DFT results

Within transition-state theory on ωB97M-V//r²SCAN+rVV10, the reaction [C8H17O3P]* + HfCl4 → Cl* + [C8H17O3P]HfCl3* at a full inhibitor layer of octylphosphonic acid (bound by OctPO3H2 + OH* → PC8H17O3* + H* + H2O; 5.0 per nm²) on amorphous HfO2 with 6.7 OH per nm² (1.19 nm² cell, gas at 10 Pa) (remark: not checked against measurements; one patch of a glass that a learned potential made; the product can fall back, so it assumes a further step that takes 1 s; the reference layer relaxed to a lower form; the top may be a constrained point on the way into the layer; with estimated vibrations) is found to have a log10 of the site-normalized net reaction rate in s⁻¹ at 150 °C, with competing channels neglected of -15.4, a log10 of the site-normalized net reaction rate in s⁻¹ at 250 °C, with competing channels neglected of -15.2 and a log10 of the site-normalized net reaction rate in s⁻¹ at 350 °C, with competing channels neglected of -15.0.
Within transition-state theory on r²SCAN+rVV10, the reaction MoCl5 → MoCl4* + Cl* at a full inhibitor layer of 1,3-diisopropylimidazol-2-ylidene (bound by IiPr → C9H15N2* + ½ H2; 1.7 per nm²) on bare TiN(100) surface (10 Pa gas pressure, 1.78 nm² cell) (remark: not checked against measurements; its electronic state is in doubt; no saddle was found; the product can fall back, so it assumes a further step that takes 1 s; the products lie above the transition state; with estimated vibrations) is found to have a log10 of the site-normalized net reaction rate in s⁻¹ at 250 °C, with competing channels neglected of -8.0, a log10 of the site-normalized net reaction rate in s⁻¹ at 400 °C, with competing channels neglected of -6.2 and a log10 of the site-normalized net reaction rate in s⁻¹ at 550 °C, with competing channels neglected of -5.1.
Within transition-state theory on r²SCAN+rVV10, bis(cyclopentadienyl)ruthenium adsorbed on Si-H-terminated α-cristobalite SiO2(101) (4.9 groups/nm²) (10 Pa gas pressure, 1.63 nm² cell) (remark: not checked against measurements) is found to have a common logarithm of the fraction of sites occupied by the intact molecule at equilibrium at 250 °C, disregarding reactions of -8.6.
Within transition-state theory on r²SCAN+rVV10, (tert-butylimido)tris(dimethylamido)tantalum adsorbed on a full inhibitor layer of aniline (bound by aniline → C6H6N* + ½ H2; 2.7 per nm²), less one molecule per cell, on bare W(110) surface (10 Pa gas pressure, 1.48 nm² cell) (remark: not checked against measurements; its electronic state is in doubt; with estimated vibrations) is found to have a common logarithm of the fraction of sites occupied by the intact molecule at equilibrium at 250 °C, disregarding reactions of -5.2.